{"formula": "Ge2 Hf2 Ru3 Si1 Zr1", "sg": "Amm2", "xc": "r²SCAN+SOC", "remark": "doubtful: the cell and its end members may not have kept one structure", "energy of mixing from Hf3Ru3Ge2Si and Zr3Ru3Ge2Si in the P-62m structure [meV/atom]": 0.325}